Simulation summary

We ran DFT (PBEsol) on the band of the O-H stretch of weakly hydrogen-bonded OH bonded to two Al (one mode per cell) at the reacting site before the step O-HfCl3* + H2O → O-HfCl2(OH)* + HCl (earlier: HfCl4 binds at O-H and loses Cl as HCl) on hydroxylated α-Al₂O₃(0001) slab bearing 15.3 bridging OH per square nanometer of surface (cell area 1.4 nm²) (remark: not checked against measurements; rough, from few k-points) and found that its IR band intensity per simulation cell (sum over both field directions parallel to the surface) is 120 km/mol. When bis(tert-butylimido)bis(dimethylamido)molybdenum adsorbed on a full inhibitor layer of butylphosphonic acid (bound by BuPO3H2 → PC4H10O3* + ½ H2; 5.6 per nm²) on clean (100) surface of TiN (lateral cell area 1.78 nm², under 10 Pa of gas) is calculated with transition-state theory on optB88-vdW//r2SCAN+rVV10 (remark: not checked against measurements; its electronic state is in doubt; with estimated vibrations), the log10 of the equilibrium fractional coverage of the molecular (non-dissociated) precursor state at 250 °C, ignoring its reactions is -8.8. We ran r2SCAN+rVV10//rev-vdW-DF2 on Pt(CH₂CHCH)* dissociation into Pt* and CH₂CHCH* on Si-terminated PtSi(011) (b < a < c setting) (remark: this method puts whole depositions too far uphill) and found that its reaction energy relative to isolated adsorbed species, without coadsorbate interactions is 0.06 eV. We ran HSE06 hybrid DFT on O vacancy in the vicinity of the a-InGa₃Zn₂O₈/a-Al₂O₃ interface (d = 1.9 Å from interface 1 into a-Al₂O₃, first shell 2 Al / 1 Ga) (remark: one site in one model; a nearby site is lower; a lower state of another sort isn't counted; a lower structure may be missing; this method missed its lab check) and found that its effective Hubbard correlation energy U of the defect at charge +1 is -0.49 eV. When the reaction MoF6 → MoF5* + F* at a full inhibitor layer of butanethiol (bound by BuSH → C4H9* + S* + ½ H2; 2.7 per nm²) on clean W(110) surface (1.48 nm² supercell) is calculated with rev-vdW-DF2//r2SCAN+rVV10 (remark: not checked against measurements; a higher saddle may lie on the way; an unconfirmed saddle; its electronic state is in doubt; the inhibitors move aside, over an unknown barrier), the ETS relative to the separated reactants is -1.47 eV, the reaction barrier from the adsorbed state is 0.15 eV and the shift of the transition-state energy by the inhibitor, inhibited less uninhibited surface, each at its best site is 1.14 eV. We ran harmonic transition-state theory on RPBE//rev-vdW-DF2 on the elementary step cyclo[CCH(O)CH₂CH₂CCHCH₂CH₂]* → cyclo[CCH(O)CH₂CH₂CCHCH₂CH]* + H* on the Ru(0001) surface and found that its lg(k_fwd/s⁻¹) at 200 °C is 10.3, its lg(k_fwd/s⁻¹) at 300 °C is 10.8, its lg(k_fwd/s⁻¹) at 400 °C is 11.2 and its 300 °C reverse rate constant per site at unit coverages, log10(k/s⁻¹) is 7.6. When the reaction O-[C10H23Si]* + Ru(EtCp)2 → O-Ru(EtCp)* + [C10H23Si]EtCp (Ru(EtCp)2 = bis(ethylcyclopentadienyl)ruthenium) at a full inhibitor layer of (dimethylamino)dimethyl(octyl)silane (bound by SiMe2(nOct)(NMe2) + H* → SiC10H23* + C2H7N; 0.7 per nm²) on methyl-functionalized amorphous SiO₂ (model of SiOCH) with 2.8 Si-CH₃/nm² and 1.4 OH/nm² (lateral cell area 1.45 nm², under 10 Pa of gas) is calculated with transition-state theory on rev-vdW-DF2//r2SCAN+rVV10 (remark: not checked against measurements; a higher saddle may lie on the way; from a constrained structure, not a true saddle; one patch of a glass that a learned potential made; the slab may have a lower form; with estimated vibrations), the log10(k/s⁻¹) from the adsorbed state at 250 °C is -19.6. We ran ωB97M-V//ωB97X-D3(BJ) on gaseous Me2CO (name: acetone) and found that its O 2p character of the orbital vacated on vertical ionization is 71 %, its C 2p character of the orbital vacated on vertical ionization is 22 % and its root-mean-square radius of the orbital emptied on vertical ionisation is 1.4 Å. We ran r2SCAN meta-GGA on a Zn atom (bonded to 4 O and 1 H; to 4 O without the defect; 2.00 Å from the defect) at an O vacancy holding two H (charge 0; as two H on metals; the missing O was bonded to 3 In and 1 Zn; nearest metals In at 2.1 Å, Zn at 2.3 Å, In at 2.5 Å, In at 2.6 Å and Zn at 3.4 Å) in amorphous In-Ga-Zn-O (In:Ga:Zn = 1:1:2) (remark: such values missed their lab check; a learned potential made the glass; includes a lasting rearrangement of the glass) and found that its ⁶⁷Zn quadrupolar coupling constant C_Q is 24.9 MHz and its asymmetry parameter η of the electric field gradient tensor is 0.20. When an inhibitor layer of trichloro(propyl)silane (bound by Si(nPr)Cl3 → SiC3H7* + 3 Cl*) on bare Mo(110) (1.54 nm² cell) is calculated with r2SCAN+rVV10 (remark: this method missed its lab check on layers' densities and losses; the first product reacted further), the saturation density of molecules, until sites are exhausted or further molecules bind over 2.1 eV more weakly than the first is 2.0 molecules per nm². We ran HSE06 hybrid DFT on C on O's site next to a vacancy of O in monoclinic ZrO2 (space group P21/c) (charge -1, spin 1/2, on the O site with 4 Zr at a mean 2.21 Å and the O site with 3 Zr at a mean 2.09 Å, about C1 symmetry, nucleus: C with 4 Zr at 2.10 to 2.19 Å, part of the defect, 4.38 Å from the atom with the most spin) and found that its smallest-magnitude principal value of the ¹³C hyperfine tensor is -3.54 MHz, its principal ¹³C hyperfine coupling constant of intermediate magnitude is -4.35 MHz, its ¹³C hyperfine tensor eigenvalue with the largest absolute value is 6.04 MHz and its core-polarization contribution to the ¹³C isotropic hyperfine coupling constant is -1.87 MHz. When the gas-phase dissociation Rh(allyl)(CO)3⁺ → Rh(CO)3⁺ + allyl is calculated with ωB97M-V//ωB97X-D3(BJ) (remark: not checked against measurements), the D(0 K) is 2.29 eV. When rock salt AlN with Zn on 8.33% of the cation sites and V on 4.17% of the cation sites (stress-free, one quasi-random Al42Zn4V2N48 cell) is calculated with DFT (PBEsol) (remark: not checked against measurements), the unit-cell dimension a is 4.076 Å. When anatase TiO2 with 1 Zr for Ti in 16 formula units (stress-free, space group P-4m2, the ideal anatase cell's axes a ≤ b) is calculated with PBEsol on r2SCAN+rVV10 geometries (remark: not checked against measurements), the average BEC of Ti along a is 6.51 e, the average Z*bb(Ti) is 6.51 e, the ⟨Z*cc⟩ of Ti is 5.67 e, the average BEC of Zr along a is 6.04 e, the average Z*bb(Zr) is 6.04 e and the ⟨Z*cc⟩ of Zr is 5.69 e. We ran r2SCAN meta-GGA on substitutional gold next to substitutional boron in Si (charge +1, C3v symmetry, atom: the defect's B, with 3 Si and 1 Au as neighbours) and found that its single-atom spring constant k_max along the stiffest direction with all other atoms clamped is 11.6 eV/Å², its middle eigenvalue of the on-site force-constant matrix with all other atoms held fixed is 11.6 eV/Å² and its minimum principal value of the onsite force-constant tensor Φii (all other atoms clamped) is 7.68 eV/Å². When the nickel interstitial in rhombohedral AlF₃ is calculated with r2SCAN meta-GGA, the Bader charge of the Ni atom in charge state +2 is 1.49 e, the Bader charge of the Ni atom in charge state +1 is 0.84 e, the Bader charge of the Ni atom in charge state 0 is 0.17 e, the Bader charge of the Ni atom in charge state -1 is -0.59 e and the Bader charge of the Ni atom in charge state -2 is -1.14 e. When the gas-phase EI fragmentation pathway TeCl(NCO) + e⁻ → [TeCl]⁺ + NCO + 2e⁻ is calculated with r2SCAN-D4//ωB97X-D3(BJ) (remark: not checked against measurements), the thermodynamic threshold energy at 0 K is 11.17 eV. We ran HSE06 hybrid DFT on Mg-doped wurtzite BeO with Mg on 4.17% of cation sites (zero external stress, random alloy modelled by one Be₄₆Mg₂O₄₈ SQS, no domain walls) (remark: not checked against measurements) and found that its C11 is 437 GPa, its C12 is 128 GPa, its C13 is 99 GPa, its C33 is 461 GPa and its C44 is 140 GPa. We ran ωB97M-V/C-PCM//B3LYP-D4 on the aqueous cleavage of the Si-C bond of Si(OH)3-CH2Cl (a cluster model of a low-k film, as made or after a plasma) by acid hydrolysis with H3O⁺ (1 M etchant, +3 explicit H2O, direct reaction, no adduct formed) (remark: this method missed its lab check; the change with temperature is unreliable; probably too high, as the hydronium must stay beside the bond) and found that its base-10 logarithm of the per-bond Eyring rate in s⁻¹ at 80 °C and an etchant concentration of 1 mol L⁻¹ is -18.2 and its base-10 logarithm of the per-bond Eyring rate in s⁻¹ at 160 °C and an etchant concentration of 1 mol L⁻¹ is -14.4. When an In atom (bonded to 5 O and 1 H; to 6 O without the defect; 1.87 Å from the defect) at an O vacancy holding one H (charge -1; as H on metal; the missing O was bonded to 1 In, 1 Ga and 2 Zn; nearest metals Zn at 1.6 Å, Zn at 1.9 Å, Ga at 2.2 Å, In at 2.6 Å and Ga at 3.0 Å) in InGaZnO₄ (amorphous, quench rate = 3 K/ps) is calculated with r2SCAN meta-GGA (remark: not checked against measurements; a learned potential made the glass; metals trap two of the electrons, and in HSE06 such forms are almost never as stable as charge +1; without the cell's charged background, about 0.2 eV higher per unit of positive charge; with the core hole its sign may differ), the In 1s XPS binding energy shift (initial-state approximation) referenced to the mean of all In sites in the defect-free film is 0.05 eV and the defect-induced initial-state shift in the In 1s binding energy of the same atom is 0.08 eV. We ran r2SCAN+rVV10 on polar orthorhombic (Pca21) HfO2 with Al on 12.5% of the cation sites and compensating vacancies on 3.12% of the O sites ((111) film at 0% biaxial strain, one quasi-random Hf28Al4O62 cell, single domain, axis 1 the long one and 3 along the polarization as counted from fluorite) (remark: not checked against measurements; a more distorted form of the stress-free polar phase is lower) and found that its effective piezoelectric coefficient d33,f of a clamped film along the film normal is -5.45 pm/V. When the reaction Al(acac)Cl* → Al(acac)* + Cl* on Al/Rh-terminated RhAl(110) (acac: acetylacetonate) is calculated with harmonic transition-state theory on r2SCAN+rVV10//rev-vdW-DF2 (remark: the same calculation in rev-vdW-DF2 missed its lab check on barriers), the lg(k_fwd/s⁻¹) at 200 °C is 9.1, the lg(k_fwd/s⁻¹) at 300 °C is 10.2, the lg(k_fwd/s⁻¹) at 400 °C is 11.0 and the 300 °C reverse rate constant per site at unit coverages, log10(k/s⁻¹) is 10.0. We ran r2SCAN meta-GGA on Si_Ti in the TiN(001)/a-HfO₂/TiN(001) stack with 5.2 excess O per nm² (N = 8.6×10¹³ cm⁻², 0.9 Å from the electrode's outermost plane at interface 1, site with 5 N and 1 O bonds) (remark: one site in one model; the defect moves or rebonds away from this site; includes another atom's leaving its site) and found that its d(Si–O), shortest bond of the Si atom is 1.66 Å and its Bader charge of the Si atom is 3.22 e. When an O atom (neighbours Ga at 1.78 Å (which has 5 O), Ga at 1.78 Å (4 O)) in amorphous Ga₂O₃ (undefected host, quenched structure no. 2, broadening width 1 eV, energies corrected to reproduce the experimental peak in ZnO) is calculated with r2SCAN with half a core hole (remark: not checked against measurements; a learned potential made the glass), the O K-edge XAS peak cross-section (1st of 3 peaks) is 0.70 Mb, the peak absorption cross section at the oxygen K edge (2nd peak out of 3) is 1.21 Mb and the O K-edge absorption cross section at the 3rd of 3 peaks is 0.61 Mb.